Computed values

At the r²SCAN level, GdRh<sub>5</sub> [P6/mmm] shows a nearest neighbours (Rh–Rh) of 2.60 Å and a nearest neighbours (Gd–Rh) of 3.00 Å.

At the r²SCAN level, ZrNiAs [Pnma] shows a nearest neighbours (Ni–As) of 2.36 Å and a nearest neighbours (Zr–As) of 2.77 Å.

According to r²SCAN, RbGd(NH2)4 [C2/c] has a nearest neighbours (N–H) of 1.02 Å, a nearest neighbours (Gd–N) of 2.39 Å and a nearest neighbours (Rb–N) of 3.05 Å.

According to r²SCAN, V4Cr3Fe2 [P-3m1] has a nearest neighbours (V–Fe) of 2.53 Å and a nearest neighbours (V–Cr) of 2.54 Å.

According to r²SCAN, SrEuTcH<sub>6</sub> [F-43m] has a nearest neighbours (Tc–H) of 1.78 Å, a nearest neighbours (Eu–H) of 2.67 Å and a nearest neighbours (Sr–H) of 2.67 Å.

According to r²SCAN+U, NaLi<sub>3</sub>NiTeO<sub>6</sub> [C2] has a nearest neighbours (Te–O) of 1.93 Å, a nearest neighbours (Li–O) of 2.02 Å, a nearest neighbours (Ni–O) of 2.09 Å and a nearest neighbours (Na–O) of 2.25 Å.

At the r²SCAN level, Ca<sub>2</sub>PdPt [P4/mmm] shows a nearest neighbours (Ca–Pd) of 3.01 Å and a nearest neighbours (Ca–Pt) of 3.01 Å.

According to r²SCAN, Ag5ZnIn [P4/mmm] has a nearest neighbours (Ag–Zn) of 2.62 Å, a nearest neighbours (Ag–Ag) of 2.94 Å and a nearest neighbours (Ag–In) of 2.94 Å.

According to r²SCAN+U, Ba<sub>2</sub>Ti<sub>2</sub>O<sub>5</sub> [Imma] has a nearest neighbours (Ti–O) of 1.89 Å and a nearest neighbours (Ba–O) of 2.74 Å.

According to r²SCAN, BaMg<sub>4</sub>Sn<sub>2</sub> [P4<sub>2</sub>/mnm] has a nearest neighbours (Mg–Sn) of 2.99 Å and a nearest neighbours (Ba–Sn) of 3.64 Å.

At the r²SCAN level, FePdAu [C2/m] shows a nearest neighbours (Fe–Fe) of 2.39 Å, a nearest neighbours (Fe–Pd) of 2.59 Å and a nearest neighbours (Fe–Au) of 2.67 Å.

According to r²SCAN+rVV10, C<sub>10</sub>H<sub>10</sub>F<sub>2</sub>O<sub>6</sub> [P-1] has a nearest neighbours (H–O) of 0.97 Å, a nearest neighbours (C–H) of 1.08 Å, a nearest neighbours (C–O) of 1.20 Å and a nearest neighbours (C–F) of 1.36 Å.

According to r²SCAN, La2AgSn [P21/m] has a nearest neighbours (Ag–Sn) of 2.97 Å and a nearest neighbours (La–Ag) of 3.24 Å.

At the r²SCAN level, La<sub>2</sub>PtP<sub>2</sub> [P6<sub>3</sub>/mmc] shows a nearest neighbours (Pt–P) of 2.45 Å and a nearest neighbours (La–P) of 3.02 Å.

According to r²SCAN, CaHf<sub>2</sub>Rh<sub>3</sub> [P4/mmm] has a nearest neighbours (Hf–Rh) of 2.69 Å and a nearest neighbours (Ca–Rh) of 3.14 Å.

At the r²SCAN level, gamma-UO<sub>3</sub> [I4<sub>1</sub>/amd] shows a nearest neighbours (U–O) of 1.79 Å.

According to r²SCAN, Sc5As4P [I4/m] has a nearest neighbours (Sc–P) of 2.68 Å and a nearest neighbours (Sc–As) of 2.72 Å.

According to r²SCAN, ZrFe<sub>3</sub> [P6<sub>3</sub>/mmc] has a nearest neighbours (Fe–Fe) of 2.46 Å and a nearest neighbours (Zr–Fe) of 2.86 Å.

According to r²SCAN+rVV10, Rb<sub>8</sub>Sb<sub>2</sub>Se [Immm] has a nearest neighbours (Rb–Se) of 3.40 Å, a nearest neighbours (Rb–Rb) of 3.61 Å and a nearest neighbours (Rb–Sb) of 3.72 Å.

According to r²SCAN+rVV10, AgNiTe<sub>4</sub> [P2/m] has a nearest neighbours (Ni–Te) of 2.57 Å and a nearest neighbours (Ag–Te) of 2.81 Å.

At the r²SCAN level, RaIr<sub>2</sub>As<sub>2</sub> [I4/mmm] shows a nearest neighbours (Ir–As) of 2.46 Å and a nearest neighbours (Ra–As) of 3.49 Å.

At the r²SCAN+rVV10 level, CsCuSbSe<sub>3</sub> [P2<sub>1</sub>/m] shows a nearest neighbours (Cu–Se) of 2.41 Å, a nearest neighbours (Sb–Se) of 2.80 Å and a nearest neighbours (Cs–Se) of 3.58 Å.

According to r²SCAN+rVV10, RbBeScSe3 [P21/m] has a nearest neighbours (Be–Se) of 2.20 Å, a nearest neighbours (Sc–Se) of 2.65 Å and a nearest neighbours (Rb–Se) of 3.38 Å.

At the r²SCAN level, Ca3Mg4Pd4 [Immm] shows a nearest neighbours (Mg–Pd) of 2.68 Å and a nearest neighbours (Ca–Pd) of 3.04 Å.

At the r²SCAN level, Ca<sub>2</sub>MnPd<sub>3</sub>As<sub>4</sub> [P-4m2] shows a nearest neighbours (Pd–As) of 2.47 Å, a nearest neighbours (Mn–As) of 2.58 Å and a nearest neighbours (Ca–As) of 3.21 Å.

At the r²SCAN level, Zr<sub>2</sub>CoGe<sub>2</sub> [C2/m] shows a nearest neighbours (Co–Ge) of 2.30 Å and a nearest neighbours (Zr–Ge) of 2.74 Å.

At the r²SCAN level, La<sub>2</sub>NiCu<sub>3</sub>Ga<sub>4</sub> [P-4m2] shows a nearest neighbours (Cu–Ga) of 2.44 Å, a nearest neighbours (Ni–Ga) of 2.44 Å and a nearest neighbours (La–Ni) of 3.24 Å.

According to r²SCAN, Ba4Zn3Ga5 [P-6m2] has a nearest neighbours (Ga–Ga) of 2.54 Å, a nearest neighbours (Zn–Ga) of 2.54 Å, a nearest neighbours (Ba–Ga) of 3.60 Å and a nearest neighbours (Ba–Zn) of 3.60 Å.

According to r²SCAN, ErV<sub>2</sub>Ga<sub>4</sub> [I4/mmm] has a nearest neighbours (Ga–Ga) of 2.58 Å, a nearest neighbours (V–V) of 2.64 Å and a nearest neighbours (Er–Ga) of 2.83 Å.

According to r²SCAN, Y2Co3IrP4 [P-4m2] has a nearest neighbours (Co–P) of 2.21 Å, a nearest neighbours (Ir–P) of 2.38 Å and a nearest neighbours (Y–P) of 2.93 Å.

At the r²SCAN level, Sr<sub>2</sub>CeZnS<sub>5</sub> [Cmc2<sub>1</sub>] shows a nearest neighbours (Zn–S) of 2.25 Å, a nearest neighbours (Ce–S) of 2.65 Å and a nearest neighbours (Sr–S) of 2.96 Å.

According to r²SCAN+rVV10, BaGeS<sub>3</sub> [P2<sub>1</sub>/c] has a nearest neighbours (Ge–S) of 2.16 Å and a nearest neighbours (Ba–S) of 3.21 Å.